Calculated properties

According to r2SCAN, GeSn6C (P3m1) has a lowest optical phonon at the zone centre (negative if imaginary) of 30.10 cm⁻¹.
According to r2SCAN, CdHgSTe (Pmm2) (+1.6% biaxial strain in the (001) plane, other dimensions held) has a lowest optical phonon at the zone centre (negative if imaginary) of 10.80 cm⁻¹.
At the PET-OMat-S (machine-learned potential) level, InSnAg4 (P4/mmm) shows a lowest optical phonon at the zone centre (negative if imaginary) of 48.19 cm⁻¹.
According to GFN1-xTB (tight binding), Ga2InBP4 (R3m) (under biaxial strain of +1% in the (0001) plane) has a lowest optical phonon at the zone centre (negative if imaginary) of 44.84 cm⁻¹.